Simulation summary

At the rev-vdW-DF2 level, adsorbed cyclo-C(CCH₃)CHCH(O)CHCH on the (101̄1) surface of ruthenium shows a nearest surface Ru distance from adsorbate C of 2.08 Å, a nearest surface Ru distance from adsorbate O of 2.09 Å, a length of the longest C-C bond within the adsorbed species of 1.53 Å and a C–O bond distance in the adsorbate of 1.45 Å.